DFT results

Within r2SCAN on HSE06 geometries, a defect pair of a N dopant on an O site and an As dopant on a Si site in quartz (silica) (P3_221) (charge -1, spin 1/2, about C1 symmetry, nucleus: O with 1 Si at 1.60 Å and 1 As at 1.95 Å, 1.95 Å from the atom with the most spin) (remark: this charge is never the stable one; the sign means little, as η is near 1) is found to have a ¹⁷O quadrupole coupling constant of -4.56 MHz.

Within r2SCAN on HSE06 geometries, a defect pair of a Ga monovacancy and a W dopant on an In site in IGZO (P2/m) (Ga and Zn ordered in rows, charge +2, spin 1, on the In site with 6 O at a mean 2.19 Å, about C1 symmetry, nucleus: O with 1 Ga at 1.88 Å and 1 Zn at 1.98 Å, 3.6 Å from the atom with the most spin) is found to have a ¹⁷O quadrupole coupling constant of -11.5 MHz and a Voronoi spin population of the atom of 0.713 electrons.

Within r2SCAN on HSE06 geometries, a Co dopant on a Zn site in zinc oxide (charge +1, spin 2, about Cs symmetry, nucleus: O with 1 Co at 1.89 Å and 3 Zn at 2.02 to 2.03 Å, 1.89 Å from the atom with the most spin, mean of 3 alike) (remark: the sign means little, as η is near 1) is found to have a ¹⁷O quadrupole coupling constant of 1.15 MHz.

Within r2SCAN on HSE06 geometries, C on N's site next to C on N's site in Si2N2O (Cmc21) (charge +1, spin 1/2, about C1 symmetry, nucleus: O with 2 Si at 1.61 to 1.63 Å, 2.82 Å from the atom with the most spin) (remark: this charge is never the stable one) is found to have a ¹⁷O quadrupole coupling constant of -4.79 MHz and a Voronoi spin population of the atom of 0.026 electrons.

A Mo interstitial defect in monoclinic hafnium oxide (P2_1/c) (charge +2, spin 1, about Ci symmetry, nucleus: O with 4 Hf at 2.16 to 2.30 Å, 3.12 Å from the atom with the most spin, mean of 2 alike) was studied in r2SCAN on HSE06 geometries (remark: the ground state is unsure), where its ¹⁷O quadrupole coupling constant equals -0.79 MHz and its Voronoi spin population of the atom equals 0.023 electrons.

A defect pair of a H interstitial defect and an Al monovacancy in corundum (alumina) (charge 0, spin 1, about C1 symmetry, nucleus: O with 4 Al at 1.87 to 2.01 Å, 2.5 Å from the atom with the most spin) was studied in DD-PBE0 on HSE06 geometries (remark: the ground state is unsure; the sign means little, as η is near 1), where its ¹⁷O quadrupole coupling constant equals -1.13 MHz.

A N interstitial defect in ordered Hf0.5Zr0.5O2 (Pc) (polar orthorhombic phase, Hf and Zr in alternate (001) planes, charge 0, spin 1/2, about C1 symmetry, nucleus: O with 2 Zr at 2.01 to 2.22 Å and 1 Hf at 2.14 Å, 2.53 Å from the atom with the most spin) was studied in HSE06 (remark: the sign means little, as η is near 1), where its ¹⁷O quadrupole coupling constant equals 1.62 MHz and its asymmetry parameter η equals 0.92.

A C dopant on an O site in beta-gallium oxide (C2/m) (charge +1, spin 1/2, on the O site with 3 Ga at a mean 1.87 Å, about Cs symmetry, nucleus: O with 4 Ga at 1.91 to 2.07 Å, 2.73 Å from the atom with the most spin, mean of 2 alike) was studied in r2SCAN on HSE06 geometries (remark: this charge is never the stable one), where its ¹⁷O quadrupole coupling constant equals -1.73 MHz and its Voronoi spin population of the atom equals 0.030 electrons.

Within r2SCAN on HSE06 geometries, a Hf monovacancy in zircon-type hafnium silicate (charge +2, spin 1, about C2 symmetry, nucleus: O with 1 Si at 1.60 Å and 2 Hf at 2.14 to 2.29 Å, 2.78 Å from the atom with the most spin, mean of 2 alike) (remark: the state is in doubt) is found to have a ¹⁷O quadrupole coupling constant of -2.57 MHz and a Voronoi spin population of the atom of 0.034 electrons.

A Ge monovacancy in α-quartz germanium dioxide (charge -1, spin 1/2, about C1 symmetry, nucleus: O with 2 Ge at 1.73 to 1.91 Å, part of the defect, 3.87 Å from the atom with the most spin) was studied in r2SCAN on HSE06 geometries (remark: this charge is never the stable one), where its ¹⁷O quadrupole coupling constant equals -6.19 MHz and its Voronoi spin population of the atom equals 0.000 electrons.